First-principles data

compound, space group, system, functional, result
AlTaHfC, P6_3mc, -, r2SCAN meta-GGA, calculated density 10.84 g cm⁻³; E_compound − E_competing phases 27 meV/atom; atomisation energy per atom 7.08 eV per atom; DOS(E_F) 0.29 per eV per atom
Ca3As4, Fdd2, (010) surface, r2SCAN+rVV10, specific surface energy 0.73 J/m²